Calculated properties

Calculations on potassium replacing aluminum (KAl) in wurtzite aluminum nitride (in its lowest form at each charge) with DD-r²SCAN (remark: the spin is unsure; not checked against measurements) yield a minimum principal component of the elastic dipole tensor for q = 0 (positive = expansive) of 18.5 eV, an intermediate eigenvalue of the elastic dipole tensor in charge state 0 (positive for lattice expansion) of 22.6 eV and a maximum eigenvalue of the elastic dipole tensor Pij for q = 0 (positive = expansive) of 23.1 eV.

With transition-state theory on rev-vdW-DF2//r²SCAN+rVV10, we obtain for the reaction O-H* + Ru(tmm)(CO)3 → O-Ru(CO)3(tmm·H)* (Ru(tmm)(CO)3 = tricarbonyl(trimethylenemethane)ruthenium) at a full inhibitor layer of acetylacetone (enol) (bound by Hacac + OH* → C5H7O2* + H2O; 3.6 per nm²), less one molecule per cell, on non-crystalline Al2O3 with 7.2 surface OH groups per square nanometer (1.11 nm² cell, gas at 10 Pa) (remark: not checked against measurements; an unconfirmed saddle; one patch of a glass that a learned potential made; the slab has a lower form; with estimated vibrations) an Arrhenius Ea of the reaction from the adsorbed state at 250 °C of 1.73 eV, a decadic logarithm of the rate coefficient in s⁻¹ for reaction out of the adsorbed state at 250 °C of -4.7, a log10 of the reverse rate constant in s⁻¹ at 250 °C of 4.6 and a log10 of the forward turnover frequency in s⁻¹ at 250 °C, neglecting the reverse reaction of -15.6.

With HSE06 on r²SCAN+rVV10 geometries, we obtain for tetragonal (P42/nmc) Hf0.5Zr0.5O2 with Sn on 6.25% of the cation sites (stress-free, one quasi-random Hf15Zr15Sn2O64 cell) (remark: the same calculation in r2SCAN+rVV10 missed its lab check) an energy relative to the polar orthorhombic Pca2_1 phase of 48.4 meV per formula unit.

Calculations on the gas-phase DEA reaction BiOCl + e⁻ → BiO + Cl⁻ with CCSD(T)//ωB97X-D3(BJ) (remark: not checked against measurements) yield a 0 K thermochemical limit for the reaction of -0.70 eV.

Calculations on TaCl3 on Al-terminated Al3Ta(110) with detailed balance with unit sticking on rev-vdW-DF2 (remark: this method missed its lab check on binding energies) yield a log10 of the thermal desorption rate constant k_des in s⁻¹ at 200 °C of -24.5, a log10 of the thermal desorption rate constant k_des in s⁻¹ at 300 °C of -17.3 and a log10 of the thermal desorption rate constant k_des in s⁻¹ at 400 °C of -12.3.

With harmonic transition-state theory on r²SCAN+rVV10//rev-vdW-DF2, we obtain for the reaction Ru(PhEt)(chd)* → Ru(cyclo[CH2CHCHCHCHCH])(PhEt)* + H* on Ru(0001) precovered with 7.5 O per nm² (1.59 nm² cell, PhEt: ethylbenzene, chd: 1,3-cyclohexadiene) (remark: the same calculation in rev-vdW-DF2 missed its lab check on clean surfaces' barriers; any barrier to entering the layer is left out; may be too fast, as any rise to the separated fragments isn't counted) a log10(sr) at 300 °C, with sr the reactive sticking coefficient without blocking by the layer of 0.0.

With r²SCAN + transition-state theory with a kT/h prefactor, we obtain for a regular Si-O bond near the interface of SiO2 on Si(001) (0.7 Å into the amorphous SiO2 from interface 1, total charge 0, reaction: among the atoms of Si-O + H2O, a step that breaks O-H and forms Si-O and O-H) (remark: one path at one site in one model; a more direct path may be much lower; the reactants have a lower arrangement; not checked against measurements) a log10(kf/s⁻¹) with zero-point energy correction at 125 °C of 0.4 and a log10(kf/s⁻¹) with zero-point energy correction at 400 °C of 5.7.

With r²SCAN-D4//PBE0-D3(BJ), we obtain for the gas-phase reaction [LiH]2 → 2 LiH (remark: not checked against measurements) a heat of dissociation at 298 K of 194.7 kJ mol⁻¹.

With r²SCAN-D4/SMD//B3LYP-D4, we obtain for the aqueous scission of the silicon–oxygen bond in SiF3-OSiH3 (a molecular model for SiO2) by H3PO4 in the presence of H3O⁺ (3 further explicit waters, etchant at 1 mol/L, its parts already together, associative path) (remark: this method missed its lab check; rough, as its top isn't a saddle) a Gibbs energy of activation at 25 °C taken as the largest increase from the reactants or any preceding minimum of 45.0 kJ mol⁻¹ and a log10 of the per-bond transition state theory rate in s⁻¹ at 25 °C with 1 M preformed etchant complex of 4.9.

Calculations on boron replacing indium (BIn) in rhombohedral indium gallium zinc oxide (ZnInGaO4) (R3m, no. 160) (ordered model, neutral, B relaxed off the site, like an interstitial beside a vacancy, 1e20 defects/cm³, averaged over directions) with HSE06 (partly with r²SCAN force constants) + T-matrix and Boltzmann transport (remark: the same calculation in r2SCAN missed its lab check; the real, disordered material conducts heat much less well; probably a little high, from the phonon mesh) yield a suppression of the phonon thermal conductivity at room temperature of 34 % and an additional thermal resistivity at room temperature of 21 m K/kW.

Calculations on wurtzite MgS, 180° domain wall, (31-40) wall plane (an IDB* with a kink every 3½ cells, whose step moves those kinks, at -3% biaxial strain across the polar axis) with r²SCAN+rVV10 (remark: not checked against measurements) yield a domain wall formation energy (DWE) of 129.7 mJ/m², a barrier to domain-wall propagation by one step, whole wall moving together of 70.6 mJ/m², an activationless field for motion of the whole domain wall at 0 K of 27 MV/cm and a polarization difference across the domain wall of 123.0 μC/cm2.

Calculations on gaseous nOctSH (name: 1-octanethiol) with ωB97M-V//ωB97X-D3(BJ) yield a ΔE_relax (cation, neutral geometry → cation geometry) of -0.34 eV.

Calculations on orthorhombic Ni3Sn (Pmmn, no. 59) (r2SCAN structure, axes a < c < b) with r²SCAN + spin-orbit coupling yield a ballistic-limit conductance per cross-sectional area, current crossing the (111) plane of 0.744 ×10¹⁵ S/m².

With scalar-relativistic ωB97M-V, we obtain for an isolated pair of neutral C and Cs atoms (lowest electronic state found, relative to the separate atoms) (remark: not checked against measurements) a pair potential V(r) at r = 1.6 Å of 4.122 eV, a pair potential V(r) at r = 1.8 Å of 1.172 eV, a pair potential V(r) at r = 2 Å of -0.231 eV and a pair potential V(r) at r = 2.2 Å of -1.446 eV.

With r²SCAN+rVV10, we obtain for a supported Al_6 cluster on bare θ-TaN(0001), Ta-terminated (lowest form found, unreacted with the surface) (remark: this method missed its lab check; the program warned about an electronic state; the slab's magnetism may be an artefact) an average adatom–adatom binding energy per atom of the cluster, isolated-adatom reference (positive = attractive) of 0.56 eV, a per-atom energy with the bulk metal as zero of -0.99 eV, a cohesive energy per atom of the adsorbed cluster, including its bonding to the surface, vs. free atoms (positive = bound) of 4.73 eV and an energy to split into supported clusters of 3 and 3 atoms of 1.46 eV.

Calculations on the gas-phase reaction Pt(dmap)2 → Pt(dmap) + dmap (dmap: 1-dimethylamino-2-propoxo) with a collision-limit estimate on PBE0-D3(BJ) (remark: not checked against measurements) yield a maximum possible log10 k∞ at 200 °C, k∞ in s⁻¹ of -31.4, a maximum possible log10 k∞ at 300 °C, k∞ in s⁻¹ of -21.9 and a maximum possible log10 k∞ at 400 °C, k∞ in s⁻¹ of -15.2.

With ωB97M-V//ωB97X-D3(BJ), we obtain for gaseous MoCl4(OH)⁻ (anion of: tetrachloro(hydroxo)molybdenum) a multiplicity of the most stable spin state of 3.

With rev-vdW-DF2, we obtain for the bond scission of adsorbed SiH2 that gives SiH* and H* on iridium (211) (remark: the saddle is mainly another motion than the bond's breaking) a stretched Si-H bond length in the TS geometry (bond breaking) of 1.55 angstrom, a modulus of the imaginary harmonic frequency of the transition structure on a rigid slab of 139 cm^-1, a net QTAIM charge on the adsorbate in the transition state of 0.64 e and a ΔZPE‡ (forward) of -0.04 eV.

With HSE06, we obtain for a gallium-on-arsenic antisite (GaAs) in zinc-blende gallium arsenide (F-43m, no. 216) (charge -1, spin 1/2, about C3v symmetry, nucleus: Ga with 4 Ga at 2.38 to 2.55 Å, part of the defect and with the most spin) a spin-up minus spin-down electron count in the atom's Voronoi cell of 0.235 electrons, a l = 1 component of the spin population in the atom's PAW sphere of 0.197 electrons and a d-orbital spin population in the atom's PAW sphere of 0.012 electrons.

Calculations on (1,3-cyclohexadiene)(p-cymene)ruthenium adsorbed on a full inhibitor layer of bis(dimethylamino)dimethylsilane (bound by SiMe2(NMe2)2 + H* → SiC4H12N* + C2H7N; 0.7 per nm²) on SiOCH model surface of methylated a-SiO2 (2.8 Si-CH3/nm², 1.4 OH/nm²) (1.45 nm² cell, gas at 10 Pa) with transition-state theory on r²SCAN+rVV10 (remark: not checked against measurements; one patch of a glass that a learned potential made; the slab may have a lower form; with estimated vibrations) yield a base-10 logarithm of the equilibrium fractional coverage of the intact adsorbate at 250 °C, without reactions of -7.9.

Calculations on the product complex for the gas-phase ligand-exchange reaction SiF4 + Zn(C2H5)2 → SiF3CH2CH3 + Zn(C2H5)F (singlet) with ωB97X-D3(BJ) yield a Zn–F separation for the bond created by the reaction of 1.78 angstrom and a Mayer bond index of the Zn-F bond that the reaction creates of 0.70.

Calculations on the band of the bend of OH bonded to Hf (3 modes per cell) on OH-covered monoclinic HfO2(-111) (2.3 terminal OH nm⁻², 2.3 bridging OH nm⁻², 2.3 H2O nm⁻²) (1.3 nm² cell) with r²SCAN+rVV10 (remark: not checked against measurements) yield an out-of-plane IR intensity per cell of 36 km/mol.

With r²SCAN, we obtain for a Ga atom (with a share of the trapped electrons; neighbours O at 1.84, 1.89 and 1.91 Å; nearest metal In at 2.70 Å; 1.37 Å from the defect) at an O vacancy holding one H (charge -1; as H on metal; the missing O was bonded to 3 Ga; nearest metals Ga at 1.4 Å, In at 2.1 Å, Zn at 2.4 Å, Ga at 3.3 Å and Ga at 3.4 Å) in amorphous In-Ga-Zn oxide (In:Ga:Zn = 1:3:2) (remark: a learned potential made the glass; metals trap two of the electrons, and in HSE06 such forms are almost never as stable as charge +1) a number of s electrons gained within the atom's sphere on introducing the defect of 0.08.

With LAK on r²SCAN geometries, we obtain for an O atom (bonded to 2 Ga and 1 Zn; 2.76 Å from the defect) (the lower in coupling of 2 such) at an O vacancy (charge 0; the missing O was bonded to 2 Ga and 2 Zn; nearest metals Ga at 1.4 Å, Ga at 1.6 Å, Zn at 2.1 Å, Zn at 2.6 Å and Ga at 3.4 Å) in amorphous Ga-Zn oxide (Ga:Zn = 2:1) (remark: such values missed their lab check; a learned potential made the glass) a ¹⁷O quadrupole coupling C_Q (eQV_zz/h) of 5.55 MHz.

With r²SCAN+rVV10 on rescaled r²SCAN geometries, we obtain for S trapped at a vacancy of Si in NiSi (Pnma) (S next to 6 Ni and 2 Si) (remark: not checked against measurements) a ZPE-uncorrected E_bind(S_i–vacancy) with attraction taken as positive of 4.30 eV and an Eb(S–vacancy) for interstitial S (positive = bound, incl. r²SCAN ZPE) of 4.30 eV.

With r²SCAN-D4/SMD//B3LYP-D4, we obtain for the aqueous cleavage of the Si-N bond of Si(NH2)3-NHSiH3 (a cluster model of silicon nitride) by water (helped by H2SO4) (3 further explicit waters, etchant at 1 mol/L, its parts already together, associative path) (remark: this method missed its lab check; in ωB97M-V/SMD it lies below a neighboring minimum, so is no barrier from that side) a ΔG‡(TS2, H transfer) measured from the separated reactants at 25 °C of -73.6 kJ mol⁻¹ and a free energy ΔG at 25 °C of transition state 5 (transfer of hydrogen) relative to the free reactants of -115.1 kJ mol⁻¹.

With B2GP-PLYP-D3(BJ)//ωB97X-D3(BJ), we obtain for the gas-phase dissociative ionization e⁻ + Ru(CO)3(CNMe) → Ru(CO)3⁺ + CNMe + 2 e⁻ (CNMe: methyl isocyanide) (remark: not checked against measurements) a 0 K thermochemical limit for the reaction of 9.95 eV.

Calculations on the aqueous-phase ligand exchange [Ni(H2O)6]²⁺ + HO2⁻ → [Ni(HO2)(H2O)5]⁺ + H2O (ligand, in any protonation state: peroxide) with ωB97M-V/SMD//B3LYP-D4 with no outer waters (remark: this method missed its lab check; the method's mean absolute error on like measurements is 8.1 log units) yield a log10 of the association constant at 25 °C of 11.0 and a ΔrG⦵(25 °C) of -62.8 kJ mol⁻¹.

Calculations on Hf–N bond scission by H3PO4(aq) in the Hf(OH)3-NHHf(OH)3 cluster model of an oxidized Hf nitride surface (3 further explicit waters, etchant at 1 mol/L, an alternative to the lowest path found, a path on which the metal first binds the new group) with LC-ωPBE-D3(BJ)/SMD//B3LYP-D4 (remark: this method missed its lab check; rough, as a constrained structure stands in for a saddle; the metal has fewer neighbors than in many solids, so may react far more easily than its film; the metal may hold too few waters; ωB97M-V's barriers on metals are below measured ones; forms with a further bridge, which can be much lower, were left out) yield a Gibbs energy of activation at 25 °C taken as the largest increase from the reactants or any preceding minimum of 70.6 kJ mol⁻¹.

With HSE06 on r²SCAN geometries, we obtain for a Ga atom (with a share of the trapped electrons; neighbours O at 1.88, 1.97, 1.98 and 1.99 Å; nearest metal Ga at 2.72 Å; 1.74 Å from the defect) at an O vacancy (charge 0; the missing O was bonded to 1 In and 2 Ga; nearest metals Ga at 1.6 Å, Ga at 1.7 Å, In at 2.2 Å, In at 3.3 Å and Ga at 3.5 Å) in amorphous In-Ga-O with In:Ga = 1:2 (remark: such values missed their lab check; a learned potential made the glass) a ⁷¹Ga QCC (C_Q) of 23.8 MHz and a quadrupolar asymmetry of 0.78.

With HSE06, we obtain for carbon replacing nitrogen (CN) in hexagonal indium nitride (remark: this charge state isn't settled) a d_min(C–In), q = +1 of 2.20 angstrom and a Δr(C) from the lattice site, q = +1 of 0.05 angstrom.

With RPBE on rescaled rev-vdW-DF2 geometries, we obtain for the Nb_Al defect 4.9 Å beneath the Al/Sc-terminated (111) surface of Al3Sc (remark: the same calculation in rev-vdW-DF2 missed its lab check on pure metals) a substitution energy of Nb for Al relative to bulk Nb and bulk Al of 1.08 eV.